r2SCAN+rVV10 gives Se$_{0.67}$Sb$_{0.23}$Ge$_{0.1}$ glass (remark: a learned potential made the glass) a harmonic c$_V$ at 500 K of 0.278 J/(g K) and a harmonic c$_V$ at 600 K of 0.280 J/(g K).

r2SCAN+rVV10 predicts that Te$_{0.4}$Sb$_{0.38}$As$_{0.22}$ glass (remark: a learned potential made the glass) has a harmonic c$_V$ at 100 K of 0.177 J/(g K), a harmonic c$_V$ at 150 K of 0.198 J/(g K), a harmonic c$_V$ at 200 K of 0.207 J/(g K), a harmonic c$_V$ at 250 K of 0.211 J/(g K), a harmonic c$_V$ at 300 K of 0.213 J/(g K) and a harmonic c$_V$ at 400 K of 0.216 J/(g K).

r2SCAN+rVV10 predicts that Ti$_{0.53}$Ga$_{0.3}$Si$_{0.17}$O$_{1.85}$ glass (remark: a learned potential made the glass) has a harmonic c$_V$ at 500 K of 0.757 J/(g K) and a harmonic c$_V$ at 600 K of 0.790 J/(g K).

r2SCAN+rVV10 gives Na$_2$O-SiO$_2$ glass (molar ratio 25:75) (remark: a learned potential made the glass) a harmonic c$_V$ at 100 K of 0.349 J/(g K), a harmonic c$_V$ at 150 K of 0.511 J/(g K), a harmonic c$_V$ at 200 K of 0.636 J/(g K), a harmonic c$_V$ at 250 K of 0.735 J/(g K), a harmonic c$_V$ at 300 K of 0.816 J/(g K) and a harmonic c$_V$ at 400 K of 0.936 J/(g K).